* cubic ordered Zr0.75Ti0.25N (Pm-3m, cubic): PET-OMat-S (machine-learned potential) isotropic aggregate VP 7.827 km/s, S-wave velocity of the polycrystalline material 4.389 km/s, Debye temperature from elastic constants 642.2 K